Calculated properties

crystal & space group & theory & minimum optical phonon frequency ω_min at the Γ point (imaginary modes negative) [1/cm] \\
\hline
In₅PS₄Cl₂ & Amm2 & GGA-PBE & -37.23 \\